At the DFT-HSE06 level, BaCa2Pb (space group Cmcm) shows an E_form of -0.48 eV/atom.